cuprite cuprous oxide, (111) biaxial strain, ε = +2% by PBE0 => computed electronic band gap 2.7 eV [expt.: unstrained Cu2O (Pn-3m): band gap 2.1 eV (298 K)]
orthorhombic HfZrGe2O8 (space group Amm2, orthorhombic) by PBEsol => conduction-band effective mass 0.25 m0
Al5C3N (space group P63/mmc), -2% uniaxial strain along [0001] by PBEsol => conduction-band effective mass 0.34 m0
monoclinic tantalum molybdenum rhenium sulfide (TaMo2ReS8) (space group P2/m, monoclinic), under 1.5 GPa by r2SCAN+D3(BJ) => maximum first-shell bond length around sulfur 2.438 Å, relative volume change -2.911 %
trigonal molybdenum tungsten nitride (MoWN2) (space group P3m1, trigonal) by PBEsol => average volume per atom 10 Å³/atom
trigonal CaMg2AsBi (space group P3m1, trigonal) by r2SCAN => harmonic mean of the directional hole effective masses 0.230 m0
GeSe (germanium selenide), 2D form, uniaxial strain ε_yy = +1.6%, y in-plane and ⊥ shortest lattice vector by PBE (remark: doubtful) => harmonic mean of the directional hole effective masses 1.700 m0
orthorhombic HfZrO4 (HZO) (space group Pmmn, orthorhombic) by vdW-DF2 (remark: doubtful: the differences between the cells may be largely numerical noise or rounding) => conduction-band effective mass 0.99 m0
rhombohedral titanium vanadium nitride (Ti3V2N5) (space group R-3m, rhombohedral), under 15 GPa by r2SCAN => lattice parameter along the a axis 2.921 Å, lattice parameter c 35.60 Å, density ρ 5.974 g/cm3, ⟨d_NN⟩ 2.056 Å, shortest N–X distance (X in the first shell) 2.045 Å, maximum first-shell bond length around nitrogen 2.087 Å
hexagonal niobium rhenium telluride (NbReTe4) (space group P-6m2, hexagonal) by PBE (remark: doubtful: it includes the strain energy of another functional's geometry) => ΔE_f -0.1 eV per atom
monoclinic LaTaO4 (lanthanum tantalate) (space group P2/c, monoclinic), uniaxial [001] strain of -1% by r2SCAN => lattice parameter along the a axis 5.335 Å, lattice parameter b 5.745 Å, lattice parameter c 5.425 Å, density ρ 7.716 g/cm3, ⟨d_NN⟩ 2.001 Å, shortest Ta–X distance (X in the first shell) 1.869 Å
trigonal strontium zirconium hafnium sulfide (Sr2ZrHfS6) (space group P-3m1, trigonal) by SevenNet-0 (machine-learned potential) => lowest q = 0 optical phonon frequency ν_opt (minus sign if imaginary) -127.2 cm-1
PbBiInTe4 (space group I-4m2) by PBEsol => ΔE_f -0.1 eV per atom
β-copper gallium oxide, (100) biaxial strain, ε = -0.5% by PET-OMat-S (machine-learned potential) => strain energy E_s 0.332 meV per atom, mean in-plane normal stress in the tension-positive convention -0.825 GPa
orthorhombic CuAlNBr (space group I212121, orthorhombic) by PBEsol => lattice parameter along the a axis 4.837 Å, lattice parameter b 4.894 Å, lattice parameter c 10.96 Å, density ρ 4.723 g/cm3, ⟨d_NN⟩ 2.017 Å, shortest N–X distance (X in the first shell) 1.830 Å
rhombohedral magnesium cadmium oxide (Mg2Cd3O5) (space group R3m, rhombohedral) by PBEsol => ΔE_f -1.6 eV per atom